{"compound": "cubic magnesium oxide (MgO)", "space_group": "Fm3̄m", "system": "hydrogen interstitial (Hᵢ), total spin moment of 0 μB in the +1 charge state and 1 μB in the 0 charge state", "method": "HISS", "remark": "one charge is never the lowest (negative U); from an extrapolated curve; such values missed their lab check", "reorganization energy in charge state 0, from the optimized geometry of charge state +1 [eV]": 3.28}
{"compound": "sapphire (alumina)", "system": "zinc-hydrogen pair (Zn_Al–Hᵢ), total magnetic moment 0 μB for q = 0 and 1 μB for q = -1, metastable configuration at q = 0", "method": "HSE06 hybrid DFT", "remark": "one charge is never the lowest (negative U); from an extrapolated curve; such values missed their lab check", "reorganization energy in charge state -1, from the optimized geometry of charge state 0 [eV]": 3.62}
{"compound": "alpha-quartz silica", "system": "vacancy-hydrogen pair (Va_Si–Hᵢ), magnetic moment 1 μB in charge state 0 and 0 μB in charge state -1, metastable configuration in charge states 0 and -1", "method": "HSE06 hybrid DFT", "remark": "such values missed their lab check", "reorganization energy in charge state 0, from the optimized geometry of charge state -1 [eV]": 1.51, "Huang–Rhys factor S for relaxation in charge state 0 from the geometry of charge state -1": 40, "effective phonon energy at charge 0, 0/-1 configuration coordinate [meV]": 32, "reorganization energy in charge state -1, from the optimized geometry of charge state 0 [eV]": 1.58, "Huang–Rhys factor S for relaxation in charge state -1 from the geometry of charge state 0": 37, "effective phonon energy at charge -1, 0/-1 configuration coordinate [meV]": 36}
{"compound": "ZB gallium arsenide", "system": "copper incorporated on the gallium sublattice (Cu_Ga), total spin moment of 1 μB in the -1 charge state and 0 μB in the -2 charge state", "method": "HSE06 hybrid DFT", "remark": "such values missed their lab check", "reorganization energy in charge state -1, from the optimized geometry of charge state -2 [eV]": 0.09, "Huang–Rhys factor S for relaxation in charge state -1 from the geometry of charge state -2": 6.3, "effective phonon energy at charge -1, -1/-2 configuration coordinate [meV]": 13, "reorganization energy in charge state -2, from the optimized geometry of charge state -1 [eV]": 0.10, "Huang–Rhys factor S for relaxation in charge state -2 from the geometry of charge state -1": 6.7, "effective phonon energy at charge -2, -1/-2 configuration coordinate [meV]": 14}
{"compound": "rutile tin dioxide", "system": "mercury incorporated on the tin sublattice (Hg_Sn), total spin moment of 1 μB in the +1 charge state and 2 μB in the 0 charge state", "method": "DD-r2SCAN", "remark": "such values missed their lab check", "reorganization energy in charge state +1, from the optimized geometry of charge state 0 [eV]": 0.83, "Huang–Rhys factor S for relaxation in charge state +1 from the geometry of charge state 0": 16, "effective phonon energy at charge +1, +1/0 configuration coordinate [meV]": 46, "reorganization energy in charge state 0, from the optimized geometry of charge state +1 [eV]": 1.02, "Huang–Rhys factor S for relaxation in charge state 0 from the geometry of charge state +1": 20, "effective phonon energy at charge 0, +1/0 configuration coordinate [meV]": 46}
{"compound": "β-silicon nitride", "space_group": "P6₃/m", "system": "phosphorus-vacancy pair (P_Si–Va_N), 3-coordinate N site, mean N–Si bond length 1.74 Å, spin-only moments 1 μB (charge +1) and 0 μB (charge 0)", "method": "DD-r2SCAN", "remark": "one charge is never the lowest (negative U); such values missed their lab check", "reorganization energy in charge state +1, from the optimized geometry of charge state 0 [eV]": 0.93, "Huang–Rhys factor S for relaxation in charge state +1 from the geometry of charge state 0": 19, "effective phonon energy at charge +1, +1/0 configuration coordinate [meV]": 43, "reorganization energy in charge state 0, from the optimized geometry of charge state +1 [eV]": 1.07, "Huang–Rhys factor S for relaxation in charge state 0 from the geometry of charge state +1": 18, "effective phonon energy at charge 0, +1/0 configuration coordinate [meV]": 52}
{"compound": "wurtzite aluminum nitride", "system": "gallium-vacancy pair (Ga_Al–Va_Al), total spin moment of 3 μB in the 0 charge state and 2 μB in the -1 charge state", "method": "r2SCAN meta-GGA", "remark": "such values missed their lab check", "reorganization energy in charge state 0, from the optimized geometry of charge state -1 [eV]": 0.52, "Huang–Rhys factor S for relaxation in charge state 0 from the geometry of charge state -1": 7.5, "effective phonon energy at charge 0, 0/-1 configuration coordinate [meV]": 55, "reorganization energy in charge state -1, from the optimized geometry of charge state 0 [eV]": 0.47, "Huang–Rhys factor S for relaxation in charge state -1 from the geometry of charge state 0": 6.3, "effective phonon energy at charge -1, 0/-1 configuration coordinate [meV]": 60}
{"compound": "diamond cubic silicon", "system": "tin-fluorine pair (Sn_Si–Fᵢ), total magnetic moment 0 μB for q = +1 and 1 μB for q = 0, metastable configuration at q = +1", "method": "HISS", "remark": "it has rearranged away from the named sites; one charge is never the lowest (negative U); the pair isn't bound at some charges; from an extrapolated curve; such values missed their lab check", "reorganization energy in charge state 0, from the optimized geometry of charge state +1 [eV]": 0.10, "Huang–Rhys factor S for relaxation in charge state 0 from the geometry of charge state +1": 8.7}
{"compound": "4H-silicon carbide", "system": "carbon-vacancy pair (C_Si–Va_Si), first defect on the hexagonal (h) and second on the cubic (k) Si site, net magnetic moment 2 μB when the charge is -2 and 1 μB when it is -3", "method": "DD-r2SCAN", "remark": "the spin is unsure; such values missed their lab check", "reorganization energy in charge state -2, from the optimized geometry of charge state -3 [eV]": 0.36, "Huang–Rhys factor S for relaxation in charge state -2 from the geometry of charge state -3": 4.8, "effective phonon energy at charge -2, -2/-3 configuration coordinate [meV]": 67, "reorganization energy in charge state -3, from the optimized geometry of charge state -2 [eV]": 0.38, "Huang–Rhys factor S for relaxation in charge state -3 from the geometry of charge state -2": 4.9, "effective phonon energy at charge -3, -2/-3 configuration coordinate [meV]": 72}
{"compound": "bixbyite indium oxide", "system": "nitrogen incorporated on the oxygen sublattice (N_O), total spin moment of 0 μB in the +1 charge state and 1 μB in the 0 charge state", "method": "DD-r2SCAN", "remark": "one charge is never the lowest (negative U); a lower electronic state was found; such values missed their lab check", "reorganization energy in charge state +1, from the optimized geometry of charge state 0 [eV]": 2.00}
{"compound": "beta-gallium oxide", "space_group": "C2/m", "system": "nitrogen-vacancy pair (N_O–Va_Ga), Ga site with 4 O neighbours at a mean 1.84 Å and O site with 3 Ga neighbours at a mean 1.87 Å, magnetic moment 1 μ_B at q = +1 and 2 μ_B at q = 0, metastable configuration at q = +1", "method": "DD-r2SCAN", "remark": "it has rearranged away from the named sites; the same atoms are lower as another defect; one charge is never the lowest (negative U); such values missed their lab check", "reorganization energy in charge state +1, from the optimized geometry of charge state 0 [eV]": 2.41}
{"compound": "ferroelectric orthorhombic hafnium oxide", "system": "magnesium incorporated on the hafnium sublattice (Mg_Hf), total spin moment of 0 μB in the 0 charge state and 1 μB in the -1 charge state", "method": "DD-r2SCAN", "remark": "one charge is never the lowest (negative U); such values missed their lab check", "reorganization energy in charge state -1, from the optimized geometry of charge state 0 [eV]": 4.53}
{"compound": "sinoite (disilicon dinitride oxide)", "system": "antisite oxygen on the nitrogen sublattice (O_N), total spin moment of 1 μB in the -2 charge state and 0 μB in the -3 charge state", "method": "r2SCAN meta-GGA", "remark": "one charge is never the lowest (negative U); such values missed their lab check", "reorganization energy in charge state -2, from the optimized geometry of charge state -3 [eV]": 1.70, "reorganization energy in charge state -3, from the optimized geometry of charge state -2 [eV]": 1.31}
{"compound": "HZO (HfZrO₄)", "space_group": "Pc", "system": "gallium-vacancy pair (Ga_Hf–Va_O), at an O site coordinated by 2 Hf and 1 Zr (mean distance 2.11 Å), magnetic moment 0 μB in charge state -1 and 1 μB in charge state -2", "method": "r2SCAN meta-GGA", "remark": "such values missed their lab check", "reorganization energy in charge state -1, from the optimized geometry of charge state -2 [eV]": 0.84, "Huang–Rhys factor S for relaxation in charge state -1 from the geometry of charge state -2": 29, "effective phonon energy at charge -1, -1/-2 configuration coordinate [meV]": 21, "effective phonon energy at charge -2, -1/-2 configuration coordinate [meV]": 19}
{"compound": "rutile titanium dioxide", "system": "mercury incorporated on the titanium sublattice (Hg_Ti), total spin moment of 0 μB in the +2 charge state and 1 μB in the +1 charge state", "method": "HISS", "remark": "one charge is never the lowest (negative U); depends on the cell's size; such values missed their lab check", "reorganization energy in charge state +2, from the optimized geometry of charge state +1 [eV]": 1.08, "Huang–Rhys factor S for relaxation in charge state +2 from the geometry of charge state +1": 18, "effective phonon energy at charge +2, +2/+1 configuration coordinate [meV]": 53, "reorganization energy in charge state +1, from the optimized geometry of charge state +2 [eV]": 1.22, "Huang–Rhys factor S for relaxation in charge state +1 from the geometry of charge state +2": 21, "effective phonon energy at charge +1, +2/+1 configuration coordinate [meV]": 53}
{"compound": "monoclinic zirconia", "space_group": "P2₁/c", "system": "lead incorporated on the zirconium sublattice (Pb_Zr), total spin moment of 1 μB in the +1 charge state and 0 μB in the 0 charge state", "method": "HISS", "remark": "from an extrapolated curve; such values missed their lab check", "reorganization energy in charge state +1, from the optimized geometry of charge state 0 [eV]": 1.30, "Huang–Rhys factor S for relaxation in charge state +1 from the geometry of charge state 0": 34}